{"formula": "ScGeTe4", "sg": "P-1", "xc": "r²SCAN+D4", "formation energy per atom [eV/atom]": -0.51}
{"formula": "TiPb₃O₅", "sg": "P2₁, no. 4", "xc": "HSEsol", "formation energy per atom [eV/atom]": -1.80}